DFT results

Calculations on the neutral point defect S_Au (site 1 of 2) in Au2SnS3 (Cc) (36-atom supercell, referenced to the pure elements) with r2SCAN meta-GGA yield a defect formation energy of 1.54 eV.
Calculations on the neutral point defect V_Nb in TaNbMoSi6 (P2) (36-atom supercell, referenced to the pure elements) with DFT-LDA (remark: doubtful: it includes the strain energy of another functional's geometry) yield a defect formation energy of 3.86 eV.
With PET-MAD-S 1.6+D3(BJ) (machine-learned potential), we obtain for the neutral point defect Sn_S in a sheet of SnS2 (supercell of 36 atoms, under tin-rich conditions) a defect formation energy of 1.45 eV.
With MACE-MPA-0 (machine-learned potential), we obtain for a neutral Al interstitial in wurtzite AlN (P63mc) (36-atom cell, Al-rich) a defect formation energy of 7.10 eV.
Calculations on the neutral point defect Se_Si in orthorhombic SiSe2 (supercell of 36 atoms, under silicon-rich conditions) with PBE+D4 (remark: doubtful: it includes the strain energy of another functional's geometry) yield a defect formation energy of 3.19 eV.
With PET-OMat-S (machine-learned potential), we obtain for the neutral point defect V_In (next to 4 As) in In2GaAs2Sb (P3m1) (24-atom supercell, referenced to the pure elements) a defect formation energy of 2.70 eV.
Calculations on the neutral point defect Cu_i in Al5N2P2As (R3m) (30-atom supercell, referenced to the pure elements) with PET-OMat-S (machine-learned potential) yield a defect formation energy of 0.84 eV.
With rSCAN, we obtain for the neutral point defect Te_i in NbWSTe3 (P3m1) (24-atom supercell, referenced to the pure elements) (remark: doubtful: it includes the strain energy of another functional's geometry) a defect formation energy of 3.14 eV.
With PW91, we obtain for the neutral point defect H_i in Sr2CaF6 (P-3m1) (36-atom supercell, referenced to the pure elements) (remark: doubtful: it includes the strain energy of another functional's geometry) a defect formation energy of 2.38 eV.
Calculations on a neutral C interstitial in GeSi4C (P3m1) (24-atom cell, from the pure elements) with GGA-PBEsol yield a defect formation energy of 2.48 eV.
Calculations on the neutral point defect Al_Ga in GaAlNAs (R3m) (28-atom supercell, referenced to the pure elements) with r2SCAN+rVV10 (remark: doubtful: it includes the strain energy of another functional's geometry) yield a defect formation energy of -0.73 eV.
With GGA-PBE, we obtain for the neutral point defect v_S (site 4 of 4) in VW2NbS8 (Pmm2) (24-atom supercell, referenced to the pure elements) (remark: doubtful: it includes the strain energy of another functional's geometry) a defect formation energy of 1.59 eV.
Calculations on a neutral O vacancy (next to 1 Sc, 1 Ta and 1 Y) in YScTa2O8 (P2) (24-atom cell, from the pure elements) with MS2 (remark: doubtful: it includes the strain energy of another functional's geometry) yield a defect formation energy of 6.93 eV.
With r2SCAN meta-GGA, we obtain for the neutral point defect V_Rh in LiRh2Si2 (P4/mbm) (30-atom supercell, referenced to the pure elements) a defect formation energy of 2.46 eV.
With GGA-PBEsol, we obtain for the neutral point defect V_Cr in spinel FeCr2O4 (28-atom supercell, referenced to the pure elements) (remark: doubtful) a defect formation energy of 0.80 eV.
With SevenNet-l3i5 (machine-learned potential), we obtain for a neutral Zr vacancy in ZrTa5C6 (P-3m1) (48-atom cell, from the pure elements) a defect formation energy of 5.42 eV.
With PET-OMat-S (machine-learned potential), we obtain for the neutral point defect Eu_i in EuSn3 (P4/mmm) (supercell of 32 atoms, under europium-rich conditions) a defect formation energy of 0.75 eV.
Calculations on a neutral B vacancy in BN (Fmm2) (under +0.75% of biaxial strain in the (010) plane, 24-atom cell, B-rich) with rev-vdW-DF2 yield a defect formation energy of 9.94 eV.
With WC, we obtain for the neutral point defect N_i in LiBC5 (Amm2) (28-atom supercell, referenced to the pure elements) (remark: doubtful: it includes the strain energy of another functional's geometry) a defect formation energy of 2.73 eV.
With SevenNet-0+D3(BJ) (machine-learned potential), we obtain for a neutral O vacancy (site 4 of 7) in Mg3Zn4O7 (R3m) (42-atom cell, from the pure elements) a defect formation energy of 6.10 eV.
Calculations on the neutral point defect Ga_B (site 1 of 2) in ordered Ga0.5Al1.5BN3 (Cm) (36-atom supercell, referenced to the pure elements) with GGA-PBEsol yield a defect formation energy of 0.84 eV.
With MACE-MPA-0+D3(BJ) (machine-learned potential), we obtain for the neutral point defect Mg_Cd in ordered Mg0.5Cd0.5F2 (P4/mmm) (24-atom supercell, referenced to the pure elements) a defect formation energy of -3.59 eV.
Calculations on a neutral Al vacancy (next to 6 Al and 4 Ni) in Rh2Ni3Al10 (P4/mmm) (30-atom cell, from the pure elements) with SevenNet-l3i5 (machine-learned potential) yield a defect formation energy of 1.30 eV.
Calculations on the neutral point defect V_Ga in cubic GaP (supercell of 32 atoms, under gallium-rich conditions) with vdW-DF-cx (remark: doubtful: it includes the strain energy of another functional's geometry) yield a defect formation energy of 4.18 eV.
With GGA-PBEsol, we obtain for a neutral C vacancy in Ti2GaC MAX phase (P63/mmc) (32-atom cell, from the pure elements) a defect formation energy of 3.11 eV.
With vdW-DF, we obtain for the neutral point defect V_Ag in AgCuGa2Se4 (I-4) (32-atom supercell, referenced to the pure elements) (remark: doubtful: it includes the strain energy of another functional's geometry) a defect formation energy of -0.72 eV.
Calculations on the neutral point defect V_F (1-fold site) in PbF4 (I4/mmm) (supercell of 25 atoms, under lead-rich conditions) with PBE+D3(BJ) yield a defect formation energy of -0.56 eV.
With DFT-LDA, we obtain for the neutral point defect V_Zn in ordered Mg0.25Zn0.75O (P-43m) (32-atom supercell, referenced to the pure elements) (remark: doubtful: it includes the strain energy of another functional's geometry) a defect formation energy of 6.43 eV.
Calculations on the neutral point defect Te_i in rhombohedral GeTe (supercell of 32 atoms, under germanium-rich conditions) with PET-OMat-S (machine-learned potential) yield a defect formation energy of 2.65 eV.
Calculations on the neutral point defect Ga_i in Ga2S2Se (Cc) (30-atom supercell, referenced to the pure elements) with rSCAN (remark: doubtful: it includes the strain energy of another functional's geometry) yield a defect formation energy of 2.42 eV.
With revTPSS, we obtain for a neutral P-on-Ga antisite (next to 3 As and 1 P) in Ga3AlP2As2 (R3m) (32-atom cell, from the pure elements) (remark: doubtful: it includes the strain energy of another functional's geometry) a defect formation energy of 2.46 eV.
Calculations on the neutral point defect V_Si (next to 3 Si) in ordered Sn0.125Si0.875 (R3) (supercell of 32 atoms, under silicon-rich conditions) with MACE-MPA-0 (machine-learned potential) yield a defect formation energy of 0.88 eV.